{"compound": "TbNb2N4 (110) surface", "space_group": "Cmcm, #63", "method": "DFT (r2SCAN)", "surface energy σ [J/m2]": 1.51}
{"compound": "SrHfGeO5", "space_group": "C2/c, #15", "method": "DFT (r2SCAN)", "atomic volume [Å3/atom]": 14.0}
{"compound": "ZrTiSe4", "space_group": "P2/m", "system": "(001) surface", "method": "r²SCAN+D4", "ionization potential [eV]": 5.63}
{"compound": "Zr4AlN2", "space_group": "Cmcm", "method": "DFT (r2SCAN)", "atomic volume [Å3/atom]": 15.8}
{"compound": "Ge2SiO6", "space_group": "Ibam, #72", "method": "a fit to the RPA's screening (on r²SCAN's bands)", "range-separation parameter of the model dielectric function [Å⁻¹]": 1.32}
{"compound": "V4GaGeC2", "space_group": "P-6m2", "method": "DFT (r2SCAN)", "atomic volume [Å3/atom]": 11.8}
{"compound": "ordered MgSe0.5S0.5", "space_group": "R3m, #160", "method": "r²SCAN+rVV10", "atomic volume [Å3/atom]": 24.2}
{"compound": "Pd4GaSi (102) surface", "space_group": "Pmc21, #26", "method": "RPBE", "remark": "on the PdGa side of (102), next to Pd", "RPBE energy barrier for dissociative chemisorption of CH4(g) [eV]": 1.40, "RPBE transition-state energy for CH4 dissociation [eV]": 1.40, "final-state energy EFS for CH4 dissociation (adjacent fragments, RPBE) [eV]": 1.11}